Calculated properties

ωB97M-V/SMD//B3LYP-D4 run on Al–O cleavage of [Al(OH)3-OSi(OH)3]⁻(aq) by HF2⁻(aq) (Al silicate cluster model), 3 additional explicit water molecules, 1 M etchant, pathway in which the metal first binds the incoming group (remark: this method missed its lab check; continuum solvation is poor at so high a charge; includes the metal's uptake of water; the metal may hold too few waters; forms with a further bridge, which can be much lower, were left out) finished: relative electronic energy of TS1 (Al–F formation and H transfer, separated reactants set to zero) = -47.6 kJ/mol
ωB97M-V/SMD//B3LYP-D4 run on Ge-H bond scission in GeH3-H by OH⁻ with N(CH3)4⁺ in water, extra explicit H2O: 3, etchant: 1 mol/L, preassociated, mechanism: associative (remark: this method missed its lab check; the vibrations don't confirm a saddle) finished: electronic energy of the first transition state (Ge-O bond formation) relative to the separated reactants = 56.1 kJ/mol
ωB97M-V/SMD//B3LYP-D4 run on the aqueous cleavage of the Si-N bond of Si(OSiH3)(NH2)2-NHSiH3 (a cluster model of silicon oxynitride) by water (helped by H3PO4), 3 further explicit waters, etchant at 1 mol/L, associative path (remark: this method missed its lab check; no saddle was found, so a constrained structure stands in for it) finished: electronic energy of the first transition state (Si-O bond formation) relative to the separated reactants = -68.7 kJ/mol